Calculated properties

Within ωB97X-D3(BJ), the gas-phase Sn(N(CH<sub>3</sub>)<sub>2</sub>)4/SiH<sub>4</sub> silylation transition state leading to Sn(N(CH<sub>3</sub>)<sub>2</sub>)3(SiH<sub>3</sub>) + HN(CH<sub>3</sub>)<sub>2</sub> (singlet path) is found to have a bond-breaking Sn···N distance of 2.13 Å, a MBO(Sn–N) for the breaking bond of 0.61, a bond-breaking H···Si distance of 2.03 Å, a MBO(H–Si) for the breaking bond of 0.61, a r_Sn–Si (forming bond) of 3.79 Å and a Mayer bond order (MBO) of the Sn–Si bond being formed of 0.15.